First-principles data

pristine ruthenium (0001) substrate, N atom (in NH; bonded to H, and to 3 Ru of the surface) of the adsorbed product of the step NH2* → NH* + H* (earlier: NH2 is adsorbed alone), adsorbate coverage of 0.99 per nm² / PBEsol ΔSCF on r2SCAN+rVV10 geometries (remark: not checked against measurements; the product may have lower forms) / core-level N 1s binding-energy shift (relative to N bonded to 3 H in gaseous NH3, after adding the adsorbate-free surface's work function) -2.48 eV
substitutional Ti on the Zr site in freestanding 1T-ZrSe2 monolayer / r2SCAN+rVV10 / most stable charge with Fermi level in mid gap 0.00 e
amorphous Al2O3 on amorphous InGa3Zn2O8, O atom (bonded to 1 Al at 1.74 Å, 1 Ga at 1.85 Å and 1 Zn at 2.01 Å; 4.0 Å from the defect's centre; 1.1 Å into the amorphous InGa3Zn2O8 from the interface) at an O vacancy with added 2 H (charge +4; 1.1 Å into the amorphous Al2O3 from the interface) in a stack / r2SCAN ΔSCF on HSE06 geometries (remark: atoms' shifts narrowly missed their lab check; one small model of the interface; includes a wider rearrangement of the stack; atoms move off their sites; the passivant doesn't stay bonded at the defect) / core-level O 1s binding-energy shift (relative to the mean line inside the amorphous InGa3Zn2O8 without the defect) 0.73 eV
CO adsorbed on Si(100)-(2×1) with one OH and one H per dimer, all OH on the same side of the row, undissociated, 0.85 molecules/nm² / RPBE-D3//r2SCAN+rVV10 (remark: not checked against measurements; at best metastable, as a reacted form is lower in r2SCAN+rVV10) / adsorption energy (negative if bound) -0.20 eV
PtSi in Pnma, No. 62, (011) slab, outer planes as cut: Si2/Si2/Pt2/Pt2 at depths of 0.0/1.0/1.9/2.2 Å, axes: 5.7 × 3.6 × 6.0 Å / r2SCAN+rVV10//rev-vdW-DF2 (remark: not checked against measurements; the surface reconstructs far from this termination) / work function 4.38 eV [lab value: PtSi (Pnma): work function = 4.97 eV]
InGaZnO4 (amorphous, low density, 5.53 g/cm³), O atom (bonded to 2 In, 1 Ga and 1 Zn; 2.84 Å from the defect) at an O vacancy (charge 0; the missing O was bonded to 2 In and 1 Ga; nearest metals Ga at 1.2 Å, In at 1.8 Å, In at 2.6 Å, Ga at 3.3 Å and Zn at 3.6 Å) / DFT-r2SCAN (remark: such values missed their lab check; a learned potential made the glass) / quadrupole coupling C_Q of ¹⁷O 3.54 MHz / field-gradient asymmetry η 0.26
ordered Hf0.5Zr0.5O2 in Pc, No. 7, zirconium–oxygen divacancy, polar orthorhombic phase, Hf and Zr in alternate (001) planes, charge -1, spin 1/2, on the O site with 1 Hf and 2 Zr at a mean 2.11 Å, about C1 symmetry, nucleus: O with 2 Hf at 2.10 to 2.11 Å and 1 Zr at 2.11 Å, 2.7 Å from the atom with the most spin / r2SCAN on HSE06 geometries (remark: this charge is never the stable one) / quadrupole coupling eQVzz/h of ¹⁷O 1.23 MHz / net spin on the atom (in its Voronoi cell) 0.026 electrons
a-Al2O3 with an OH site density of 7.2 sites/nm², reaction MeSH → SMe* + H* (by S-H scission; MeSH = methanethiol), simulation cell cross-section 1.11 nm² / r2SCAN+rVV10 (remark: this method missed its lab check on barriers; one patch of a glass that a learned potential made; the slab has a lower form) / activation barrier (from the adsorbed state) 0.79 eV / transition-state energy (relative to the separated reactants) -0.01 eV
atomic Ni adsorbed on Ni/Si-terminated NiSi(111), cell cross-section 1.16 nm^2 / rev-vdW-DF2 (remark: lies above a mixture of thinner and denser layers in rev-vdW-DF2; may be far too high, as forms that rebuild the surface were set aside) / work function (10.4 per nm²) 4.89 eV / mean Bader charge per adsorbate (10.4 per nm²) -0.27 e
WSSe monolayer stacked on a WSe2 monolayer in the AbA CaC configuration with its Se-W-S planes running upward, site order bottom to top, uppercase = anion, coherently strained layers / optB86b-vdW (remark: not checked against measurements) / electrostatic potential step (vacuum above minus below) -673.2 mV / interlayer shear mode of rigid layers 14.8 cm-1 / interlayer breathing mode of rigid layers 25.5 cm-1
zinc-blende AlP, aluminum-site indium, neutral defects at 1e20 cm⁻³ / PBEsol (partly with r2SCAN force constants) + T-matrix and Boltzmann transport (remark: the same calculation in r2SCAN missed its lab check) / mean phonon-defect scattering rate (1 THz) 0.68 ns⁻¹ / mean phonon-defect scattering rate (1.5 THz) 7.6 ns⁻¹ / mean phonon-defect scattering rate (2 THz) 150 ns⁻¹ / mean phonon-defect scattering rate (3 THz) 68 ns⁻¹ / mean phonon-defect scattering rate (4 THz) 50 ns⁻¹ / mean phonon-defect scattering rate (6 THz) 44 ns⁻¹
gaseous MoBr2(CO)2⁺, doublet, cation of: dibromodicarbonylmolybdenum / B2GP-PLYP-D3(BJ)//ωB97X-D3(BJ) / electronic energy of the quartet relative to the doublet 0.51 eV
C incorporated interstitially at the interface of a commensurate heterostructure of tetragonal MoSi2(110) and N-terminated WC-type TaN(0001), one solute per 0.71 nm² of interface, lattice-matched at 4:9 surface cells with a 0.1° twist, mismatch strain of 2.8% and 2.5% taken up by TaN / RPBE (remark: the same calculation in r2SCAN missed its lab check; an idealized interface, with no sites tried inside the TaN; the fracture surfaces are metastable) / Rice-Wang change in the work of separation per solute atom (negative if embrittling) (solute on the MoSi2 fracture surface) -0.37 eV
amorphous indium gallium zinc oxide with an atomic ratio of In:Ga:Zn = 1:1:4, Ga atom (bonded to 4 O; 2.50 Å from the defect) at interstitial H (charge -1; as a hydroxyl; nearest metals Ga at 2.5 Å, Zn at 2.6 Å, Zn at 2.6 Å, In at 2.6 Å and Zn at 2.7 Å) / DFT-r2SCAN (remark: such values missed their lab check; a learned potential made the glass; it may ionize in a larger cell; metals trap two of the electrons, and in HSE06 such forms are almost never as stable as charge +1) / quadrupole coupling C_Q of ⁷¹Ga -6.0 MHz / field-gradient asymmetry η 0.77
protolytic cleavage of a ligand from TiCl4 by (CH3)3CNH2 yielding Ti((CH3)3CNH)Cl3 and HCl in the gas phase / ωB97M-V//ωB97X-D3(BJ) / Eckart tunneling factor at the highest transition state (100 °C) 1.4 / Eckart tunneling factor at the highest transition state (200 °C) 1.2 / Eckart tunneling factor at the highest transition state (300 °C) 1.1 / Eckart tunneling factor at the highest transition state (400 °C) 1.1
monolayer SnS2 on a polar monolayer of α-In2Se3-type Ga2S3, 1×1 on 1×1 cells, the polar layer strained to fit, the polar layer's dipole away from SnS2, which lies on its sixfold side / rev-vdW-DF2 (remark: not checked against measurements) / interlayer binding energy 17.27 meV/Å² / interlayer spacing between the facing atomic planes 2.950 Å / electrostatic potential step (vacuum above minus below) -1.372 V
hydroxylated monoclinic ZrO2(-111), with 4.5 bridging OH per nm², reaction [C6H6N]* + MoCl5 → Cl* + [C6H6N]MoCl4 at a full inhibitor layer of aniline (bound by aniline + OH* → C6H6N* + H2O; 2.3 per nm²), less one molecule per cell,, 1.33 nm² cell / HSE06-D3(BJ)//r2SCAN+rVV10 (remark: not checked against measurements; in the adsorbed product the ligand only bridges to the surface; other bonds change too) / reaction energy (from the separated reactants to the adsorbed products) -2.41 eV
4H-SiC (P63mc) with Al on 2.08% of the Si sites (1.0×10²¹ cm⁻³), periodic array of neutral dopants, site beside 4 C (hexagonal), at the undoped r2SCAN lattice, site symmetry 3m, no spin-orbit coupling / LAK on r2SCAN geometries (remark: not checked against measurements; another form is close in energy, and other methods may prefer it) / Fermi level below the valence band edge 0.147 eV / Fermi level below the conduction band edge 3.144 eV
gaseous TeMe2⁺, doublet, cation of: dimethyltellurium / ωB97X-D3(BJ) / Hirshfeld charge on the Te atom 0.69 e / Hirshfeld charge on each methyl ligand 0.15 e / Hirshfeld spin population on the Te atom 0.89 / Hirshfeld spin population on each methyl ligand 0.06
a-Ta2O5 with an OH site density of 4.7 sites/nm², MoCl5 adsorbed on a full inhibitor layer of acetic acid (bound by AcOH + OH* → C2H3O2* + H2O; 3.9 per nm²), less one molecule per cell,, surface cell area 1.27 nm², p = 10 Pa / transition-state theory on rev-vdW-DF2//r2SCAN+rVV10 (remark: not checked against measurements; one patch of a glass that a learned potential made; the slab has a lower form; with estimated vibrations) / log10 of the equilibrium fractional coverage by the intact molecule, ignoring reactions (400 °C) -2.7
the reaction MoOCl4* → MoCl4* + O* on Mo(110) precovered with 3.6 C2H5 per nm², 1.12 nm² cell / harmonic transition-state theory on optB88-vdW//rev-vdW-DF2 (remark: the same calculation in rev-vdW-DF2 missed its lab check on clean surfaces' barriers; the barrier may be too high, as the path starts above the reactants' lowest state; the layer rearranges into a higher form than its reference, and a lower one may exist; may be too fast, as any rise to the separated fragments isn't counted) / log10 of the reaction probability per collision from the gas (300 °C, if the layer doesn't block it) 0.0
gas-phase ion-pair formation e⁻ + SnMe(NMe2)2 → Sn(NMe2)2⁺ + CH3⁻ + e⁻ / PBE0-D3(BJ)//ωB97X-D3(BJ) (remark: not checked against measurements) / thermochemical threshold energy at 0 K 8.03 eV
gaseous ZnMe(NEtMe), name: (ethylmethylamido)(methyl)zinc / ωB97M-V//ωB97X-D3(BJ) / change in the cation's energy on relaxing from the neutral's geometry -0.18 eV
gaseous SnCl(NH2)3, name: triamidochlorotin / PBE0-D3(BJ)//ωB97X-D3(BJ) (remark: not checked against measurements) / vertical ionization energy 9.50 eV / adiabatic ionization energy 8.73 eV / adiabatic electron affinity 0.83 eV / anion vertical detachment energy 2.28 eV